DFT results

Bi2O3 in P-421c, (100) surface
functional: r²SCAN
surface energy per unit area: 0.40 J m-2

N5 Zr4(101) slab in #12
functional: r²SCAN
surface energy per unit area: 1.41 J m-2

Zn5TeSe4 in P3m1, (11-22) surface
functional: r2SCAN+rVV10
remark: perhaps lowered by a distortion
surface energy per unit area: 0.56 J m-2

Cu2 Se2 Te1(112) slab in #12
functional: r2SCAN+rVV10
surface energy per unit area: 0.07 J m-2

B4 Mg1 V1(0001) slab in #191
functional: r²SCAN
surface energy per unit area: 1.72 J m-2

Er1 Pm3(303̄1) slab in #194
functional: GGA-PBEsol
surface energy per unit area: 1.01 J m-2

La1 Na1 O7 Ta2(001) slab in #119
functional: r²SCAN
surface energy per unit area: 0.57 J m-2

Ge2 Te3(001) slab in #1
functional: r2SCAN+D4
surface energy per unit area: 0.10 J m-2

Cr2 Fe15 Sm2(101̄1) slab in #166
functional: r²SCAN
surface energy per unit area: 1.72 J m-2

O7 Ti2 V2(230) slab in #2
functional: r²SCAN
surface energy per unit area: 1.20 J m-2

Mg1 Sc2 Zn3(101̄3) slab in #164
functional: r²SCAN
surface energy per unit area: 1.41 J m-2

Ge1 Ir1 Sc1(101̄1) slab in #189
functional: r²SCAN
surface energy per unit area: 1.90 J m-2

Bi4 La2 Zn1(001) slab in #115
functional: r²SCAN
surface energy per unit area: 0.77 J m-2

Ce5Nb2O12 in C2/m, (10-1) surface
functional: r²SCAN
surface energy per unit area: 1.17 J m-2

Cl5 Pa1(021) slab in #15
functional: r2SCAN+rVV10
surface energy per unit area: 0.14 J m-2

Co2 Fe8 Si1(010) slab in #12
functional: r²SCAN
surface energy per unit area: 2.48 J m-2